First-principles data

r²SCAN+D4 gives ordered GaSe$_{0.5}$S$_{0.5}$ (P$\bar{3}$m1, no. 164) a magnetic moment of 0.00 Bohr magnetons per atom.

r2SCAN predicts that Ca4ZnO5 (R-3m) has a magnetic moment of 0.00 Bohr magnetons per atom.

r²SCAN+rVV10 predicts that Al$_{5}$Se$_{8}$ (F$\bar{4}$3m, no. 216) has a magnetic moment of 0.00 Bohr magnetons per atom.

r²SCAN+rVV10 gives ordered MgTe$_{0.5}$Se$_{0.5}$ (P$\bar{4}$m2, no. 115) a magnetic moment of 0.00 Bohr magnetons per atom.

r2SCAN gives marcasite LiO2 (Pnnm) a magnetic moment of 0.00 Bohr magnetons per atom.

r2SCAN gives MgAgIn$_{14}$ (P4/mmm, no. 123) a magnetic moment of 0.00 Bohr magnetons per atom.

HSE06 predicts that La2MgPtO6 (P21/c) has a magnetic moment of 0.00 Bohr magnetons per atom.

r2SCAN gives Ho$_{2}$PbC (P6$_{3}$/mmc, no. 194) (remark: 4f moments left out) a magnetic moment of 0.00 Bohr magnetons per atom.

HSE06 predicts that Rb$_{2}$AgLuF$_{6}$ (P2$_{1}$/c, no. 14) has a magnetic moment of 0.00 Bohr magnetons per atom.

r2SCAN predicts that Sr2Ru3Ga (R-3m) (remark: the magnetic order is undecided) has a magnetic moment of 0.45 Bohr magnetons per atom.

r2SCAN predicts that Lu2WO6 (P212121) has a magnetic moment of 0.00 Bohr magnetons per atom.

r2SCAN gives Y5AlS4 (I4/m) a magnetic moment of 0.00 Bohr magnetons per atom.